Simulation summary

amorphous TiO2 with 4.1 OH/nm², reaction [C5H7O2]* + MoCl5 → Cl* + [C5H7O2]MoCl4* at a full inhibitor layer of acetylacetone (enol) (bound by Hacac + OH* → C5H7O2* + H2O; 2.0 per nm²), 1.46 nm² slab cell, gas phase at 10 Pa | transition-state theory on r2SCAN+rVV10 (remark: not checked against measurements; from a constrained structure, not a true saddle; one patch of a glass that a learned potential made; the constraint may raise the top; with estimated vibrations) | base-10 logarithm of the Arrhenius A factor for reaction from the adsorbed precursor state in s⁻¹ at 400 °C 11.9 | log10 of the surface reaction rate constant relative to the adsorbed state, k in s⁻¹, T = 400 °C 10.2
low-density non-crystalline InGaZnO4 (mass density 4.75 g/cm³), O atom (bonded to 1 In and 2 Ga; 3.53 Å from the defect) at an O vacancy holding one H (charge +1; as H on metal; the missing O was bonded to 1 In, 1 Ga and 1 Zn; nearest metals In at 2.0 Å, Zn at 2.0 Å, Ga at 3.4 Å, In at 3.6 Å and Zn at 4.1 Å) | LAK on r2SCAN geometries (remark: such values missed their lab check; a learned potential made the glass) | ¹⁷O quadrupolar coupling constant C_Q 4.04 MHz
Ni at the Σ3 (112)[1-10] symmetric tilt grain boundary in fcc Cu, substituting for Cu, 1.6 solute atoms per nm² | PBEsol + Landauer transport (remark: the same calculation in r2SCAN missed its lab check on pure metals' clean boundaries; the solute hardly binds there; the solute's site lies off the boundary plane; may not be converged) | ΔRA relative to the clean boundary 0.017 fΩ m² | ASR (area-specific resistance) 0.121 fΩ m² | R̄ 12.0 % | Landauer–Büttiker conductance per unit area 0.9927 ×10¹⁵ S/m²
gas-phase reaction SiHEt3 → SiHEt2 + Et | a collision-limit estimate on r2SCAN-D4//PBE0-D3(BJ) (remark: not checked against measurements) | upper bound on log10(k∞/s⁻¹) at 200 °C -15.8 | upper bound on log10(k∞/s⁻¹) at 300 °C -9.5 | upper bound on log10(k∞/s⁻¹) at 400 °C -5.0
rutile-phase TiO2 containing 2 Al in place of Ti and 1 vacant O site per 8 formula units, most stable structure found, P1 symmetry, monodomain (110) film epitaxially constrained to MoO2, axes referred to ideal rutile with a ≤ b, evaluated at fixed strain and 0 K | PBEsol (remark: the same calculation in r2SCAN+rVV10 missed its lab check; the field probably drives it into or near another form; the cell is polar, so this may be a frozen ferroelectric's response; undoped rutile TiO2 comes out much too soft) | out-of-plane differential permittivity averaged over fields from −1 to +1 MV/cm 100 | field-induced polarization perpendicular to the film at 1 MV/cm, for the stiffer field polarity 4.18 μC/cm² | volumetric energy storage density (ESD) at 1 MV/cm across the film thickness in the stiffer bias polarity 1.90 J/cm³
H2S on amorphous SiO2 (4.1 F per nm²), molecular adsorbate, areal density 0.69 nm⁻² | rev-vdW-DF2//r2SCAN+rVV10 (remark: not checked against measurements; one small patch, and a learned potential made the glass; the surface is metastable, as it has a lower form) | adsorption energy E_ads (negative = exothermic) -0.26 eV
amorphous InGaZnO_x (In/Ga/Zn molar ratio 1/2/1), O atom (bonded to 3 In and 1 Zn; 3.80 Å from the defect) at an O vacancy (charge +2; the missing O was bonded to 1 In, 1 Ga and 1 Zn; nearest metals Zn at 2.1 Å, Ga at 2.7 Å, In at 2.9 Å, Zn at 3.4 Å and Ga at 3.5 Å) | r2SCAN (remark: such values missed their lab check; a learned potential made the glass; includes a lasting rearrangement of the glass) | ¹⁷O quadrupolar coupling constant C_Q -2.88 MHz | EFG tensor asymmetry 0.13
gas-phase dissociation CpH → Cp + H, parent molecule: cyclopentadiene | ωB97M-V//ωB97X-D3(BJ) (remark: not checked against measurements) | bond dissociation energy (BDE) at 0 K 3.44 eV
β-Si3N4(0001) with 6.0 OH and 6.0 NH per nm², reaction Ru(PhEt)(Et-chd) → Ru(PhEt)* + Et-chd (Ru(PhEt)(Et-chd) = (1-ethyl-1,4-cyclohexadiene)(ethylbenzene)ruthenium), 1.50 nm² cell | HSE06-D3(BJ)//r2SCAN+rVV10 (remark: r2SCAN+rVV10 missed its lab check on barriers; a lower path may exist; from a constrained structure, not a true saddle; the slab has a lower form) | E_TS − E_IS, with the adsorbed state as initial state (IS) 2.67 eV | ΔE‡ relative to the separated reactants 1.71 eV
the aqueous cleavage of the Si-N bond of Si(NHSiH3)3-NH2 (a cluster model of silicon nitride) by water (helped by NH4⁺), 3 further explicit waters, etchant at 1 mol/L, associative path | ωB97M-V/SMD//B3LYP-D4 (remark: this method missed its lab check; the vibrations don't confirm a saddle; ωB97M-V's Si-N barriers are far below those from measured etch rates) | gas-phase electronic energy term in the Gibbs free energy barrier ΔG‡ at 25 °C -54.3 kJ mol⁻¹ | continuum solvation contribution to ΔG‡ at 25 °C 39.9 kJ mol⁻¹ | ZPE correction to the activation free energy at 25 °C 12.7 kJ mol⁻¹ | thermal enthalpy contribution to the Gibbs free energy of activation at 25 °C -2.3 kJ mol⁻¹ | entropic component of the activation free energy (−TΔS, 25 °C) 60.4 kJ mol⁻¹
sphalerite-structure Ga0.75Sc0.25N:Gd (8.33 at.% of cations), relaxed lattice parameters and positions (zero stress), one Ga32Sc12Gd4N48 SQS, no configurational averaging | PBEsol (remark: not checked against measurements) | a 4.650 Å
gaseous C2H5⁻, anion of: ethyl radical | ωB97M-V//ωB97X-D3(BJ) (remark: more diffuse functions might bind the anion more; the ion is at best metastable) | ground state multiplicity M 1
Zr3Al [Pm-3m], Al on Zr's site paired with one Zr vacancy | RPBE + transition-state theory with r2SCAN vibrations (remark: the same calculation in r2SCAN missed its lab check on diffusion in compounds) | log10 D_d (D_d in cm²/s, diffusivity of the defect itself, T = 300 °C) -10.9
gas-phase reaction AlMe2(acac) → AlMe(acac) + Me, acac: acetylacetonato | CCSD(T)//PBE0-D3(BJ) (remark: not checked against measurements) | bond dissociation energy at 298 K (as an enthalpy) 365.0 kJ mol⁻¹
Co(CO)(NO) adsorbed on Co/Si-terminated CoSi(100) precovered with 15.4 Si per nm², 1.17 nm² cell | rev-vdW-DF2 (remark: the surface itself rearranges; the layer rearranges into a higher form than its reference, and a lower one may exist) | d_min(Co–Si), adsorbate Co to surface Si 2.27 Å | d_min(N–Si), adsorbate N to surface Si 1.79 Å | d_min(O–Si), adsorbate O to surface Si 1.72 Å | Co-C bond length of the adsorbed species 1.76 Å | C-O bond length of the adsorbed species 1.16 Å | Co-N bond length of the adsorbed species 1.82 Å
amorphous In-Ga-Zn oxide (In:Ga:Zn = 1:3:6), Ga atom (with a share of the trapped electrons; neighbours O at 1.82, 1.85 and 1.91 Å; nearest metal Zn at 2.59 Å; 1.65 Å from the defect) at an O vacancy (charge 0; the missing O was bonded to 2 Ga and 2 Zn; nearest metals Ga at 1.4 Å, Ga at 1.6 Å, Zn at 2.1 Å, Zn at 2.5 Å and Zn at 3.3 Å) | r2SCAN (remark: such values missed their lab check; a learned potential made the glass) | ⁷¹Ga quadrupole coupling C_Q (eQV_zz/h) 15.4 MHz | EFG tensor asymmetry 0.12